r2SCAN run on HgAu₅Si [P4/mmm] finished: formation energy = 0.02 eV atom⁻¹